Calculated properties

Ba2In2O5 (space group Ima2)
functional: r²SCAN
energy of formation: -2.32 eV/atom